Within HSE06, Zn3Ge7P6 [P-42m, tetragonal] is found to have a calculated least direct gap of 1.02 eV.
Within r2SCAN+rVV10, Cs2CuTaSe4 [Fddd, orthorhombic] is found to have a shear modulus of 7 GPa and a Young's modulus of 18 GPa.
Sc3Hf2N [P63/mmc, hexagonal] was studied in r²SCAN (remark: the magnetic order is undecided), where its largest atomic moment equals 0.37 μB, its magnetisation equals 0.17 T, its size of the spin polarisation at Fermi level equals 18 % and its lead of parallel spins over the best other order equals 0.0 meV per magnetic atom.
BaCuScS3 [Cmcm, orthorhombic] was studied in r²SCAN, where its formation energy equals -1.9 eV/atom.